First-principles data

With r2SCAN+rVV10, we obtain for amorphous AlTiOx (Al:Ti = 50:50) (remark: a learned potential made the glass) a gravimetric density of 3.682 g/cc, an elastic modulus of 150.343 GPa, a mean cationic coordination number ⟨CN⟩ of 5.296, a mean nearest-neighbour bond distance of 1.895 angstrom and a formation energy per atom of -3.257 eV/atom. Calculations on amorphous Si40Al38Hf22 oxide with r2SCAN+rVV10 (remark: a learned potential made the glass) yield a gravimetric density of 4.240 g/cc, an elastic modulus of 103.811 GPa, a mean cationic coordination number ⟨CN⟩ of 4.682, a mean nearest-neighbour bond distance of 1.831 angstrom and a formation energy per atom of -3.186 eV/atom.